compound, space group, case, method, workfunction [eV]
Ga3Mn5, P6_3/mcm, (0001) slab, DFT-r2SCAN, 4.0
MnTi2B2, P4/mbm, "(111) slab, spin polarization neglected", DFT-r2SCAN, 4.2
YSe5, Cmcm, (041) slab, r2SCAN+D4, 5.8
Hf2ScN3, C2/m, (10-1) slab, r2SCAN+rVV10, 1.9
Al9Pt3Na2, Cmcm, (010) slab, DFT-r2SCAN, 3.5
Ga2Fe6B, Fm-3m, (111) slab, DFT-r2SCAN, 4.7
Pd2CaO4, I4_1/a, (211) slab, DFT-r2SCAN, 4.9
RhLaGe2, Cmcm, (111) slab, DFT-r2SCAN, 4.0